Relaxed structures from a DFT study of interstitial O near the interface of Al2O3 on Ge(001)

They can include metastable forms and reference structures, such as a clean host or a free molecule. Learned potentials proposed many of the starting structures, and made any amorphous part.

A periodic cell (Al52Ge96H4O91), relaxed in r2SCAN:
243
Lattice="11.3521 0 0 0 11.3521 0 0.9681 0.4424 29.8057" pbc="T T T"
O 8.542 8.729 0.068
Ge 4.423 4.184 0.441
Ge 5.041 10.553 0.403
Ge 2.074 1.943 0.504
Ge 7.503 1.396 0.673
Ge 10.609 4.861 0.718
Ge 1.095 6.516 0.789
Ge 7.483 7.429 0.819
Ge 9.905 9.681 0.858
Ge 3.374 0.307 1.868
Ge 6.002 2.911 1.896
Ge 0.315 3.024 1.913
Ge 3.099 5.679 1.894
Ge 5.855 8.784 1.959
Ge 8.87 5.841 2.093
Ge 0.271 8.45 2.053
Ge 8.81 0.042 2.167
Ge 4.499 7.169 3.242
Ge 1.785 10.106 3.189
Ge 10.308 1.532 3.38
Ge 7.369 4.38 3.351
Ge 4.639 1.597 3.48
Ge 1.774 4.31 3.454
Ge 7.362 9.997 3.519
Ge 10.214 7.227 3.607
Ge 3.12 8.586 4.637
Ge 0.387 0.109 4.77
Ge 8.828 2.961 4.78
Ge 5.965 5.822 4.755
Ge 6.019 0.159 4.877
Ge 3.178 2.955 4.896
Ge 0.341 5.762 4.877
Ge 8.796 8.639 4.958
Ge 4.773 9.762 6.003
Ge 1.728 7.278 6.237
Ge 1.72 1.548 6.266
Ge 7.427 1.577 6.284
Ge 10.254 4.343 6.251
Ge 4.57 4.438 6.251
Ge 7.455 7.097 6.276
Ge 10.257 10.109 6.251
O 3.701 10.219 7.333
Ge 6.083 8.534 7.635
Ge 8.847 0.167 7.693
Ge 0.291 2.958 7.683
Ge 5.976 3.011 7.676
Ge 8.87 5.734 7.692
Ge 3.138 5.85 7.659
Ge 0.289 8.684 7.682
Ge 2.893 0.302 7.977
Ge 10.207 1.597 9.139
Ge 1.699 4.429 9.091
Ge 7.388 4.407 9.112
Ge 10.212 7.245 9.109
Ge 4.522 7.298 9.062
Ge 7.376 10.081 9.067
Ge 4.55 1.641 9.167
Ge 1.527 10.118 9.241
Ge 5.984 0.17 10.529
Ge 8.773 2.991 10.548
Ge 11.64 5.839 10.545
Ge 5.948 5.869 10.455
Ge 3.072 8.696 10.48
Ge 8.762 8.664 10.528
Ge 11.53 0.184 10.624
Ge 3.072 3.006 10.562
Ge 4.543 4.451 11.85
Ge 4.486 10.103 11.873
Ge 1.652 1.557 12.029
Ge 7.41 1.569 12.016
Ge 10.233 4.37 11.954
Ge 7.325 7.233 11.951
Ge 1.694 7.304 11.965
Ge 10.132 10.121 11.965
Ge 5.915 3.065 13.302
Ge 3.15 5.819 13.277
Ge 8.803 5.8 13.323
Ge 5.841 8.688 13.304
Ge 11.604 8.784 13.357
Ge 3.117 11.458 13.394
Ge 11.523 2.896 13.48
Ge 8.87 11.522 13.474
Ge 4.627 1.523 14.719
Ge 1.774 4.346 14.65
Ge 10.17 7.326 14.683
Ge 7.282 10.103 14.655
Ge 7.435 4.332 14.774
Ge 4.456 7.235 14.77
Ge 1.623 10.174 14.919
Ge 10.098 1.636 15.166
Ge 11.737 5.907 15.841
Ge 6.39 0.517 16.017
Ge 6.245 6.069 15.985
Ge 8.534 8.589 16.032
Ge 3.086 2.817 16.096
Ge 2.759 8.386 16.164
Ge 7.914 2.479 16.38
Ge 0.552 0.451 16.57
O 7.463 7.234 16.679
O 1.473 7.083 16.832
H 11.017 5.218 17.013
O 1.753 1.923 17.083
O 6.363 3.146 17.381
O 9.099 9.506 17.381
H 5.849 11.594 17.41
O 3.559 9.152 17.481
O 3.57 3.558 17.643
O 5.758 5.857 17.714
O 8.691 2.334 18.064
O 11.704 11.003 18.085
O 6.468 9.159 18.183
Al 5.236 4.233 18.394
Al 6.593 7.353 18.539
Al 1.83 3.151 18.568
Al 0.983 6.764 18.594
Al 4.778 9.185 18.685
O 1.677 5.093 18.809
Al 7.041 2.425 18.988
O 11.4 3.063 18.979
Al 8.343 9.376 18.986
O 5.761 1.299 19.241
O 1.265 8.328 19.207
O 10.741 6.21 19.332
O 8.129 7.582 19.389
Al 11.691 9.783 19.385
Al 9.858 2.223 19.535
O 5.053 7.684 19.57
O 6.606 3.972 19.728
O 4.356 4.774 19.828
O 10.054 9.168 19.836
O 4.453 10.401 19.925
Al 11.19 4.582 20.034
O 7.695 10.661 20.041
O 2.482 3.009 20.221
Al 6.014 11.302 20.223
Al 2.699 4.925 20.333
Al 9.776 7.438 20.326
O 8.097 1.891 20.353
O 10.253 0.695 20.549
O 9.762 3.739 20.686
O 1.352 10.702 20.692
Al 5.616 4.424 21.135
O 2.95 6.574 21.081
Al 3.089 10.476 21.083
O 1.051 4.968 21.284
Al 4.521 7.495 21.259
Al 8.537 11.663 21.349
Al 11.609 0.441 21.648
Al 8.404 3.117 21.614
O 5.646 6.123 21.697
O 11.16 7.382 21.719
O 8.769 6.965 21.812
Al 2.719 2.386 21.866
Al 1.391 6.619 21.923
O 3.444 0.65 22.016
O 3.508 8.989 21.994
O 6.263 11.522 21.997
O 4.565 3.291 22.058
O 6.242 8.51 22.108
O 0.958 1.895 22.318
O 7.256 4.205 22.344
Al 7.067 6.973 22.28
O 8.813 1.665 22.578
O 8.497 10.333 22.674
Al 4.902 0.596 23.064
Al 10.03 7.093 23.051
Al 6.758 9.865 23.11
O 11.261 10.882 23.148
O 2.572 3.245 23.491
O 1.715 6.706 23.586
Al 3.85 9.059 23.749
Al 4.293 3.454 23.808
O 5.106 10.371 23.868
Al 0.893 2.684 24.044
O 7.393 6.432 23.95
Al 9.752 10.241 23.973
Al 7.111 4.575 24.103
O 10.379 5.774 24.225
O 9.992 8.444 24.176
O 4.827 1.824 24.314
Al 8.86 1.824 24.29
O 10.289 2.883 24.435
O 4.441 7.59 24.37
O 5.306 4.764 24.52
Al 1.043 10.899 24.547
O 7.37 2.751 24.586
O 2.582 10.003 24.628
Al 12.128 5.912 24.716
O 7.14 9.114 24.835
O 1.316 1.219 25.041
O 9.019 11.558 25.002
O 0.872 4.228 25.176
Al 9.934 4.392 25.395
Al 4.908 6.335 25.424
Al 7.649 7.461 25.367
O 11.213 10.055 25.575
O 8.156 4.705 25.679
Al 10.722 8.241 25.935
Al 5.17 1.463 26.055
O 12.019 6.959 26.139
O 6.575 11.724 26.191
Al 7.299 3.236 26.342
Al 6.423 9.964 26.273
O 3.724 0.557 26.448
O 9.05 7.623 26.409
Al 3.246 10.125 26.351
O 6.344 6.877 26.461
O 2.77 3.071 26.63
Al 2.124 1.419 26.742
O 3.779 5.858 26.7
Al 8.391 11.669 26.744
O 5.642 2.98 26.822
O 8.502 2.139 26.938
O 2.767 8.483 26.943
Al 0.921 3.822 26.951
O 4.882 9.583 26.957
O 10.458 4.042 27.05
O 1.697 10.95 27.213
Al 2.155 6.808 27.255
O 7.918 9.947 27.328
Al 11.267 10.559 27.427
O 11.944 2.149 27.48
Al 3.493 4.314 27.58
O 10.719 8.892 27.649
O 9.988 11.731 27.577
Al 10.148 2.263 27.765
O 1.799 5.06 27.859
Al 8.989 8.65 27.942
Al 6.406 6.803 28.267
Al 3.892 8.594 28.416
O 6.266 5.157 28.842
O 8.01 7.439 28.895
H 5.554 10.517 28.857
O 2.613 1.34 28.979
O 2.549 7.315 28.953
Al 2.145 11.018 28.98
O 5.251 7.757 29.061
H 10.988 5.029 29.154
O 3.982 3.728 29.331
O 11.781 10.777 29.291
O 9.637 2.585 29.438
O 3.309 9.9 29.442
O 7.346 0.722 29.645

A periodic cell (Al52Ge96H4O91), relaxed in r2SCAN:
243
Lattice="11.3521 0 0 0 11.3521 0 0.9681 0.4424 29.8057" pbc="T T T"
O 8.535 8.76 0.072
Ge 5.029 10.62 0.374
Ge 2.073 1.966 0.511
Ge 4.41 4.238 0.47
Ge 7.497 1.443 0.669
Ge 10.612 4.896 0.706
Ge 1.092 6.551 0.8
Ge 7.472 7.458 0.819
Ge 9.89 9.718 0.869
Ge 3.369 0.335 1.882
Ge 5.993 2.95 1.904
Ge 0.316 3.054 1.895
Ge 3.091 5.748 1.944
Ge 5.839 8.852 1.911
Ge 8.874 5.872 2.079
Ge 0.258 8.484 2.063
Ge 8.784 0.081 2.178
Ge 4.464 7.337 3.249
Ge 1.762 10.143 3.217
Ge 7.36 4.439 3.336
Ge 10.308 1.575 3.361
Ge 4.65 1.613 3.489
Ge 1.781 4.309 3.46
Ge 7.331 10.019 3.52
Ge 10.206 7.243 3.613
Ge 5.974 5.988 4.648
Ge 8.827 2.994 4.749
Ge 0.388 0.172 4.775
Ge 3.083 8.693 4.755
Ge 5.976 0.138 4.904
Ge 3.206 2.971 4.913
Ge 0.334 5.753 4.859
Ge 8.789 8.678 4.95
Ge 4.622 4.594 6.088
Ge 7.46 1.559 6.226
Ge 10.239 4.364 6.245
Ge 1.711 7.235 6.248
Ge 4.519 10.046 6.246
Ge 10.269 10.125 6.241
Ge 1.774 1.532 6.303
Ge 7.37 7.226 6.28
Ge 6.168 3.267 7.413
Ge 8.847 0.158 7.688
Ge 0.291 2.945 7.671
Ge 3.163 5.808 7.652
Ge 8.845 5.813 7.656
Ge 0.248 8.62 7.656
Ge 5.939 8.645 7.672
Ge 3.058 11.342 7.711
O 4.724 2.682 8.267
Ge 10.245 1.555 9.125
Ge 1.731 4.356 9.089
Ge 7.478 4.422 9.093
Ge 4.533 7.231 9.089
Ge 10.208 7.218 9.107
Ge 1.635 9.981 9.1
Ge 7.383 10.067 9.076
Ge 4.274 1.333 9.334
Ge 5.965 5.786 10.444
Ge 8.806 2.951 10.53
Ge 11.654 5.79 10.516
Ge 3.084 8.612 10.499
Ge 8.757 8.621 10.522
Ge 11.638 11.457 10.515
Ge 6.02 11.482 10.567
Ge 2.936 2.869 10.661
Ge 4.533 4.343 11.803
Ge 10.237 4.341 11.948
Ge 7.309 7.186 11.944
Ge 4.484 10.059 11.88
Ge 10.19 10.081 11.893
Ge 7.43 1.558 12.02
Ge 1.684 7.242 11.972
Ge 1.56 1.475 12.115
Ge 3.16 5.743 13.244
Ge 5.917 3.027 13.308
Ge 8.801 5.771 13.314
Ge 5.836 8.641 13.308
Ge 11.606 8.741 13.35
Ge 3.11 11.407 13.413
Ge 8.923 11.491 13.426
Ge 11.466 2.86 13.524
Ge 1.779 4.294 14.641
Ge 7.317 10.071 14.608
Ge 4.63 1.477 14.723
Ge 10.171 7.287 14.682
Ge 7.441 4.301 14.773
Ge 4.449 7.171 14.756
Ge 1.619 10.124 14.928
Ge 10.077 1.585 15.191
Ge 11.745 5.864 15.833
Ge 6.417 0.476 15.991
Ge 6.25 6.038 15.985
Ge 8.54 8.564 16.024
Ge 3.093 2.778 16.1
Ge 2.76 8.335 16.157
Ge 7.913 2.446 16.38
Ge 0.556 0.422 16.574
O 7.454 7.222 16.671
O 1.47 7.045 16.83
H 11.022 5.168 16.999
O 1.758 1.891 17.088
O 6.365 3.125 17.378
O 9.094 9.487 17.372
H 5.884 11.498 17.373
O 3.576 9.105 17.463
O 3.57 3.535 17.642
O 5.763 5.836 17.715
O 8.691 2.312 18.065
O 11.705 10.983 18.092
O 6.471 9.141 18.189
Al 5.238 4.211 18.394
Al 6.593 7.334 18.539
Al 1.834 3.132 18.57
Al 0.983 6.744 18.593
Al 4.778 9.164 18.683
O 1.678 5.074 18.811
Al 7.041 2.404 18.986
O 11.403 3.044 18.979
Al 8.342 9.358 18.982
O 5.765 1.273 19.228
O 1.27 8.31 19.199
O 10.742 6.193 19.33
O 8.132 7.562 19.386
Al 11.694 9.763 19.39
Al 9.858 2.207 19.536
O 5.055 7.665 19.572
O 6.605 3.951 19.727
O 4.358 4.761 19.826
O 10.056 9.149 19.83
O 4.45 10.383 19.92
Al 11.195 4.565 20.033
O 7.7 10.645 20.041
O 2.486 2.995 20.222
Al 6.016 11.282 20.217
Al 2.702 4.911 20.334
Al 9.777 7.422 20.324
O 8.097 1.877 20.355
O 10.255 0.683 20.552
O 9.763 3.725 20.682
O 1.353 10.687 20.697
Al 5.62 4.416 21.133
O 2.953 6.561 21.081
Al 3.092 10.465 21.085
O 1.054 4.955 21.285
Al 4.522 7.485 21.262
Al 8.536 11.653 21.351
Al 8.405 3.108 21.613
Al 11.612 0.433 21.65
O 5.649 6.114 21.698
O 11.165 7.372 21.715
O 8.773 6.962 21.814
Al 2.723 2.377 21.869
Al 1.394 6.607 21.923
O 3.448 0.641 22.016
O 3.51 8.979 21.999
O 6.265 11.512 21.991
O 4.57 3.284 22.059
O 6.244 8.503 22.107
O 0.963 1.887 22.32
O 7.261 4.202 22.342
Al 7.07 6.967 22.28
O 8.816 1.659 22.579
O 8.499 10.327 22.677
Al 4.908 0.593 23.062
Al 10.037 7.095 23.052
Al 6.76 9.858 23.11
O 11.265 10.881 23.153
O 2.577 3.241 23.491
O 1.719 6.705 23.585
Al 4.298 3.452 23.808
Al 3.851 9.057 23.755
O 5.11 10.368 23.867
Al 0.897 2.686 24.045
O 7.395 6.432 23.952
Al 9.755 10.241 23.974
Al 7.115 4.575 24.101
O 10.386 5.778 24.228
O 10.004 8.447 24.176
O 4.833 1.822 24.313
Al 8.867 1.825 24.29
O 10.295 2.887 24.432
O 4.442 7.589 24.377
O 5.309 4.763 24.521
O 7.376 2.753 24.583
O 2.586 10.008 24.633
Al 1.046 10.904 24.553
Al 12.135 5.917 24.72
O 7.145 9.113 24.836
O 1.32 1.225 25.048
O 9.027 11.559 25.004
O 0.881 4.232 25.176
Al 9.939 4.396 25.393
Al 4.914 6.335 25.429
Al 7.655 7.461 25.37
O 11.22 10.06 25.584
O 8.16 4.709 25.677
Al 10.731 8.249 25.939
Al 5.178 1.467 26.056
O 12.028 6.969 26.141
O 6.582 11.728 26.188
Al 7.307 3.239 26.34
Al 6.429 9.969 26.272
O 9.057 7.633 26.409
Al 3.249 10.136 26.357
O 3.728 0.568 26.452
O 6.35 6.88 26.465
O 2.777 3.085 26.645
Al 2.13 1.431 26.749
O 3.784 5.87 26.709
Al 8.398 11.675 26.746
O 5.654 2.981 26.824
O 8.514 2.145 26.931
Al 0.926 3.832 26.953
O 10.463 4.051 27.047
O 2.766 8.498 26.957
O 4.885 9.592 26.954
O 1.702 10.963 27.223
Al 2.161 6.822 27.263
O 7.922 9.955 27.329
Al 11.273 10.567 27.436
O 11.949 2.16 27.485
Al 3.488 4.333 27.597
O 9.992 11.739 27.583
O 10.727 8.898 27.657
Al 10.154 2.273 27.766
O 1.796 5.076 27.861
Al 8.995 8.661 27.943
Al 6.412 6.823 28.272
Al 3.901 8.611 28.424
H 5.526 10.603 28.826
O 6.255 5.186 28.863
O 8.021 7.449 28.894
O 2.626 1.356 28.985
O 2.577 7.315 28.965
Al 2.149 11.035 28.991
H 10.992 5.066 29.142
O 5.274 7.797 29.066
O 11.784 10.795 29.303
O 9.645 2.612 29.435
O 3.975 3.768 29.355
O 3.311 9.914 29.45
O 7.333 0.791 29.623

A periodic cell (Al52Ge96H4O91, charge -2), relaxed in r2SCAN:
243
Lattice="11.3521 0 0 0 11.3521 0 0.9681 0.4424 29.8057" pbc="T T T"
O 8.533 8.759 0.054
Ge 4.432 4.221 0.424
Ge 5.057 10.597 0.403
Ge 2.113 1.992 0.471
Ge 7.491 1.43 0.675
Ge 10.6 4.88 0.735
Ge 1.078 6.543 0.799
Ge 7.474 7.46 0.834
Ge 9.888 9.716 0.873
Ge 3.347 0.318 1.836
Ge 5.978 2.937 1.903
Ge 0.299 2.996 1.858
Ge 3.088 5.695 1.892
Ge 5.833 8.809 1.96
Ge 8.844 5.846 2.091
Ge 0.235 8.468 2.072
Ge 8.771 0.068 2.184
Ge 1.76 10.123 3.194
Ge 4.482 7.193 3.25
Ge 10.286 1.56 3.375
Ge 1.754 4.286 3.423
Ge 7.343 4.404 3.367
Ge 4.626 1.587 3.47
Ge 7.321 10.015 3.541
Ge 10.176 7.229 3.618
Ge 3.027 8.546 4.623
Ge 0.354 0.129 4.752
Ge 8.764 2.937 4.77
Ge 0.296 5.717 4.849
Ge 5.935 5.852 4.766
Ge 5.93 0.116 4.913
Ge 3.169 2.951 4.884
Ge 8.757 8.654 4.968
Ge 4.44 9.894 6.072
Ge 10.184 4.345 6.242
Ge 1.675 7.221 6.219
Ge 10.24 10.118 6.248
Ge 1.707 1.549 6.26
Ge 7.378 1.562 6.287
Ge 4.559 4.445 6.251
Ge 7.329 7.219 6.319
Ge 2.931 11.176 7.457
Ge 3.111 5.829 7.649
Ge 11.557 8.59 7.637
Ge 8.816 0.158 7.686
Ge 0.261 2.96 7.678
Ge 6.016 3.073 7.67
Ge 8.808 5.799 7.676
Ge 5.89 8.688 7.671
O 4.343 0.321 8.418
Ge 10.217 1.562 9.128
Ge 1.699 4.407 9.083
Ge 7.43 4.421 9.113
Ge 4.515 7.242 9.084
Ge 10.187 7.215 9.117
Ge 1.587 9.979 9.069
Ge 7.351 10.116 9.102
Ge 4.837 1.758 9.35
Ge 3.046 2.933 10.517
Ge 5.967 5.834 10.466
Ge 11.648 5.821 10.534
Ge 8.744 8.645 10.501
Ge 3.096 8.67 10.478
Ge 11.645 11.481 10.499
Ge 8.814 2.983 10.556
Ge 6.149 0.219 10.699
Ge 4.543 4.388 11.824
Ge 4.517 10.122 11.86
Ge 10.203 10.1 11.889
Ge 1.666 1.512 12.015
Ge 10.263 4.367 11.967
Ge 7.332 7.226 11.954
Ge 1.711 7.282 11.967
Ge 7.542 1.592 12.146
Ge 5.937 3.057 13.331
Ge 3.168 5.778 13.268
Ge 8.795 5.775 13.314
Ge 5.835 8.666 13.284
Ge 11.615 8.753 13.35
Ge 3.118 11.423 13.387
Ge 11.523 2.846 13.467
Ge 8.998 11.486 13.506
Ge 1.777 4.307 14.642
Ge 7.314 10.081 14.609
Ge 4.633 1.491 14.714
Ge 10.166 7.295 14.674
Ge 7.464 4.316 14.809
Ge 4.464 7.217 14.768
Ge 1.643 10.143 14.927
Ge 10.141 1.622 15.213
Ge 11.706 5.849 15.831
Ge 6.403 0.476 15.992
Ge 6.243 6.045 15.986
Ge 8.532 8.566 16.021
Ge 3.089 2.784 16.098
Ge 2.742 8.328 16.165
Ge 7.938 2.426 16.378
Ge 0.57 0.409 16.587
O 7.446 7.228 16.696
O 1.419 7.033 16.846
H 10.986 5.152 17.001
O 1.772 1.885 17.115
H 5.829 11.449 17.344
O 6.366 3.125 17.396
O 9.09 9.479 17.381
O 3.538 9.082 17.503
O 3.567 3.545 17.649
O 5.753 5.839 17.724
O 8.696 2.302 18.086
O 11.722 10.968 18.113
O 6.464 9.147 18.206
Al 5.237 4.211 18.389
Al 6.593 7.334 18.529
Al 1.84 3.124 18.57
Al 0.96 6.734 18.59
Al 4.768 9.159 18.687
O 1.663 5.068 18.83
Al 7.04 2.41 18.988
O 11.409 3.034 18.996
Al 8.335 9.358 18.983
O 1.256 8.282 19.243
O 5.757 1.291 19.258
O 10.726 6.181 19.343
O 8.124 7.564 19.397
Al 11.694 9.749 19.398
Al 9.858 2.204 19.54
O 5.055 7.665 19.582
O 6.616 3.959 19.741
O 4.359 4.757 19.832
O 10.051 9.148 19.84
O 4.45 10.384 19.926
Al 11.2 4.558 20.038
O 7.702 10.647 20.046
O 2.488 2.995 20.231
Al 6.018 11.283 20.214
Al 2.702 4.909 20.338
Al 9.769 7.419 20.324
O 8.091 1.876 20.367
O 10.253 0.684 20.565
O 9.767 3.721 20.693
O 1.353 10.681 20.71
Al 5.62 4.418 21.133
O 2.958 6.554 21.095
Al 3.093 10.466 21.087
O 1.052 4.955 21.299
Al 4.521 7.483 21.267
Al 8.533 11.658 21.355
Al 8.401 3.109 21.614
Al 11.613 0.433 21.655
O 5.648 6.113 21.708
O 11.161 7.376 21.72
O 8.771 6.96 21.817
Al 2.727 2.378 21.874
Al 1.39 6.612 21.919
O 3.451 0.642 22.017
O 3.509 8.981 22.001
O 6.27 11.509 21.994
O 4.575 3.284 22.065
O 6.249 8.505 22.109
O 0.968 1.885 22.326
O 7.266 4.209 22.349
Al 7.069 6.968 22.281
O 8.81 1.661 22.587
O 8.502 10.33 22.681
Al 4.912 0.594 23.059
Al 10.032 7.1 23.052
Al 6.763 9.86 23.111
O 11.267 10.887 23.162
O 2.581 3.243 23.495
O 1.714 6.715 23.584
Al 4.302 3.452 23.813
Al 3.849 9.064 23.756
O 5.11 10.37 23.864
O 7.398 6.438 23.953
Al 9.758 10.247 23.981
Al 0.902 2.686 24.052
Al 7.117 4.581 24.104
O 10.379 5.78 24.222
O 9.998 8.45 24.178
O 4.84 1.822 24.309
Al 8.865 1.828 24.297
O 10.295 2.887 24.43
O 4.446 7.59 24.355
O 5.31 4.769 24.52
O 7.377 2.76 24.585
O 2.586 10.018 24.63
Al 1.046 10.916 24.566
Al 12.127 5.925 24.715
O 7.147 9.118 24.835
O 9.026 11.562 25.007
O 1.321 1.233 25.06
O 0.871 4.239 25.166
Al 9.94 4.397 25.387
Al 4.914 6.347 25.421
Al 7.659 7.467 25.371
O 11.214 10.065 25.583
O 8.163 4.715 25.675
Al 10.723 8.259 25.943
Al 5.184 1.465 26.053
O 12.014 6.978 26.131
O 6.587 11.728 26.185
Al 7.311 3.246 26.343
Al 6.434 9.97 26.276
O 3.733 0.573 26.445
O 9.056 7.64 26.416
Al 3.249 10.145 26.36
O 6.351 6.882 26.454
O 2.768 3.099 26.619
O 3.769 5.885 26.682
Al 2.142 1.442 26.786
O 5.659 2.979 26.808
Al 8.4 11.677 26.754
O 8.519 2.148 26.921
Al 0.917 3.838 26.945
O 2.763 8.5 26.932
O 4.886 9.587 26.932
O 10.457 4.056 27.04
O 1.703 10.967 27.221
Al 2.142 6.834 27.256
O 7.929 9.958 27.323
Al 11.279 10.572 27.449
O 11.945 2.172 27.488
Al 3.473 4.354 27.57
O 9.997 11.743 27.581
O 10.731 8.903 27.656
Al 10.151 2.278 27.774
O 1.783 5.09 27.836
Al 9 8.671 27.966
Al 6.422 6.814 28.264
Al 3.882 8.599 28.414
O 6.319 5.171 28.836
O 2.642 1.374 28.929
O 8.007 7.467 28.895
H 5.587 10.518 28.866
O 2.528 7.341 28.951
O 5.238 7.749 29.032
Al 2.155 11.054 28.999
H 10.989 5.093 29.157
O 4.005 3.794 29.26
O 11.789 10.803 29.303
O 9.63 2.61 29.431
O 3.321 9.923 29.415
O 7.36 0.757 29.603
